Simulation summary

CdZnPt2F12 (P-1), -1.5% biaxial strain in the (001) plane; PBE (remark: doubtful); electron effective mass m*: 2.26 mₑ
AgPS3 (C2/m); rev-vdW-DF2; electron effective mass m*: 1.38 mₑ